Simulation summary

r²SCAN with spin-orbit coupling run on CsCu2I3 (Cmcm), on the r2SCAN+rVV10 structure finished: calculated band gap = 2.34 eV
CAM-B3LYP run on EuLi2GeS4 (I-42m), with r2SCAN cell and atomic positions finished: calculated band gap = 5.23 eV [measured: band gap = 2.54 eV (tetragonal)]